Computed values

1. gallium arsenide GaAs [F-43m, no. 216], [111] tensile test at a constant confining pressure of 4 GPa, other stresses relaxed, stress and strain measured from the hydrostatically compressed state: HSE06 on r2SCAN geometries (remark: not checked against measurements) ideal tensile strength (estimated at r2SCAN's peak strain) 17.8 GPa
2. otherwise clean Si(001)-2×1, with one P atom just under the site, reaction Cl* + H* → HCl(g) (recombinative desorption) at neighbouring atoms of two dimers in one row (Si-Cl and Si-H), 2.36 nm² cell: RPBE//r2SCAN+rVV10 (remark: not checked against measurements) reaction energy (to the separated products) 2.28 eV
3. ionization equilibrium [Cu(NH3)(H2O)2]⁺ ⇌ H⁺ + [Cu(NH3)(OH)] + H2O in aqueous media: r2SCAN-D4/SMD//B3LYP-D4 with 12 explicit outer waters (remark: the same calculation in ωB97M-V/SMD missed its lab check; the method's mean absolute error on like measurements is 2.6 log units) pKa at 25 °C 4.1
4. adsorbate-free Ir(111), O atom (bonded to Ru, and to Ir of the surface; one of 3 alike) of intact adsorbed RuO4, coverage = 0.98/nm2: RPBE ΔSCF on r2SCAN+rVV10 geometries (remark: its lab check passed, but had no case like this; at best metastable, as a reacted form is lower) core-level O 1s binding energy (from the Fermi level, calibrated to one measured line) 529.20 eV